Computed values

formula  case  theory  remark  result
F-terminated amorphous HfO₂ (6.7 F nm⁻²)  MoF6 adsorbed, 1.19 nm² cell  ωB97M-V//r2SCAN+rVV10  not checked against measurements; includes a rearrangement of the surface; one patch of a glass that a learned potential made; the slab has a lower form  molecular adsorption energy, E(surface + molecule) − E(surface) − E(molecule) -1.71 eV
low-density a-InGaZnO₄ model with ρ = 5.24 g·cm⁻³  H atom (neighbours Zn at 1.62 Å (which has 3 O), Zn at 1.76 Å (4 O); nearest O at 2.54 and 2.58 Å) at an O vacancy holding two H (charge 0; as two H on metals; the missing O was bonded to 2 In and 2 Zn; nearest metals In at 1.9 Å, In at 2.2 Å, Zn at 2.3 Å, Zn at 2.3 Å and Ga at 3.4 Å)  LAK on r2SCAN geometries  such values missed their lab check, which had only other elements; a learned potential made the glass  electric quadrupole coupling constant C_Q of the ²H nucleus 0.052 MHz; asymmetry parameter of the nuclear quadrupole interaction 0.61